Q: What does RPBE ΔSCF on r²SCAN+rVV10 geometries give for a C atom (bonded to 3 H and N) of intact adsorbed MeNH2 on pristine TiN (100) facet (coverage 0.86 per nm²) (remark: not checked against measurements)?
A: The core-level C 1s binding-energy shift (relative to C bonded to 3 H and N in gaseous MeNH2, after adding the adsorbate-free surface's work function) is -1.82 eV.